DFT results

We ran r²SCAN on Be3VO4 (Pm-3m) and found that its magnetic moment is 0.00 μ_B/atom. We ran LDA (VWN) on MoCo<sub>2</sub> (Fd-3m, cubic) and found that its magnetic moment is 0.21 μ_B/atom. When FeNiAsBr (P3m1, trigonal) is calculated with LDA, the magnetic moment is 0.48 μ_B/atom. When CoFe (P-3m1) (-1% biaxial strain in the (10-10) plane) is calculated with PBEsol (remark: doubtful), the magnetic moment is 0.00 μ_B/atom. Experimentally, unstrained CoFe (ordered CsCl type, Pm-3m) has a saturation moment per atom of 2.5 μB (298 K, atomically ordered, approximate value). We ran r²SCAN on Ta<sub>3</sub>FeS<sub>6</sub> (P6<sub>3</sub>22, hexagonal) and found that its magnetic moment is 0.10 μ_B/atom. We ran PBEsol on FeCoNi<sub>2</sub> (Pmm2, orthorhombic) (+2.4% biaxial strain in the (010) plane, other dimensions held) and found that its magnetic moment is 1.40 μ_B/atom. When Al<sub>4</sub>Mn (R-3m, rhombohedral) (at 4.5 GPa) is calculated with PBE, the magnetic moment is 0.35 μ_B/atom. When Sr2MnO4 (I4/mmm) is calculated with LDA (remark: not the ground state), the magnetic moment is 0.43 μ_B/atom. When Mo<sub>3</sub>Fe<sub>3</sub>C (Fd-3m, cubic) is calculated with PBE, the magnetic moment is 0.08 μ_B/atom. When MoReS<sub>3</sub>Se (P3m1, trigonal) is calculated with r²SCAN, the magnetic moment is 0.12 μ_B/atom. When BaCaRu<sub>2</sub>O<sub>6</sub> (I-42m, tetragonal) (on the lattice of SrCaRu2O6) is calculated with PBE, the magnetic moment is 0.37 μ_B/atom. When Mn<sub>8</sub>Ni<sub>6</sub>P<sub>7</sub> (P-6, hexagonal) is calculated with PBE, the magnetic moment is 0.87 μ_B/atom.